Computed values

Calculations on LaCoSi (P4/nmm, tetragonal) with DFT (r2SCAN) yield an enthalpy of formation of -0.64 eV per atom. With VASP (PBEsol), we obtain for GaAs doped with cadmium (10^19.3 cm⁻³) and nitrogen (10^18.1 cm⁻³) and annealed at 550 °C following growth at 720 °C in 10^−1 bar of hydrogen with anion share 0 a decimal logarithm of the hole number density per cubic centimetre of 19.30, a log₁₀ of the charge carried by compensating defects in e per cm³ of 12.72 and a supersaturation Δμ of 0.675 eV. Calculations on Si: the Si(001) surface with 3 N and 2 H added, structure 9e93d3 with our DFT code (PBEsol) yield an E_rel (start = 0) of -2.60 eV. Calculations on the (10-12) surface of Sc2Ir3Si (P63/mmc) with RPBE yield a carbon adsorption energy calculated with the RPBE functional of 1.99 eV. Calculations on Cu2Al3 (P-3m1, trigonal) with DFT (r2SCAN) yield a net magnetic moment μ of 0.00 Bohr magnetons per atom. Calculations on Sm6PdCd2 (P-62m) with DFT (r2SCAN) (remark: 4f moments left out; the magnetic order is undecided) yield a largest site-resolved magnetic moment of 0.13 μ_B, a magnetization of 0.02 T, an absolute value of the spin polarization at E_F of 14 % and an energetic preference for ferromagnetism over the lowest-lying alternative ordering of 30 meV per magnetic atom. With our DFT code (PBEsol), we obtain for WSe2: monolayer WSe2 with 3 Si added and 2 Se removed, structure e87c59 an E_rel (start = 0) of -1.02 eV. With DFT (r2SCAN), we obtain for Mn3Fe6Ga3Ge2 (Pmm2, orthorhombic) a net magnetic moment μ of 1.73 Bohr magnetons per atom.